{"compound": "monoclinic F6 Hf1 K2", "space_group": "C2/c, monoclinic", "method": "r2SCAN", "net magnetic moment [μB per atom]": 0.00}
{"compound": "hexagonal La1 Pb1 Pd1", "space_group": "P-62m, hexagonal", "method": "r2SCAN", "net magnetic moment [μB per atom]": 0.00}
{"compound": "tetragonal Ge2 Pd1", "space_group": "I4/mcm, tetragonal", "method": "r2SCAN", "net magnetic moment [μB per atom]": 0.00}
{"compound": "orthorhombic N4 Sc3 Ti1", "space_group": "Cmmm, orthorhombic", "method": "r2SCAN", "net magnetic moment [μB per atom]": 0.00}